| compound | space group | case | theory | result |
|---|---|---|---|---|
| Cr8N | P42/mnm | on the lattice of V8N | PET-OMat-S (machine-learned potential) | bulk modulus B 176 GPa |
| AmBr2 | P21/c | - | PBEsol | frequency of the lowest Γ-point optical mode (negative values denote imaginary frequencies) 37.17 cm^-1 |